Computed values

r2SCAN meta-GGA gives NdMo6S8 (R-3) a nearest neighbours (Mo–S) of 2.40 Å and a nearest neighbours (Nd–S) of 2.79 Å.

r2SCAN meta-GGA predicts that BaBi2O6 (Fddd) has a nearest neighbours (Bi–O) of 2.11 Å and a nearest neighbours (Ba–O) of 2.64 Å.

r2SCAN+U+rVV10 predicts that MnSnCl4 (Pmn21) has a nearest neighbours (Mn–Cl) of 2.40 Å and a nearest neighbours (Sn–Cl) of 2.62 Å.

r2SCAN meta-GGA gives RuRhPd2 (R3m) a nearest neighbours (Ru–Rh) of 2.58 Å, a nearest neighbours (Ru–Pd) of 2.71 Å and a nearest neighbours (Pd–Pd) of 2.74 Å.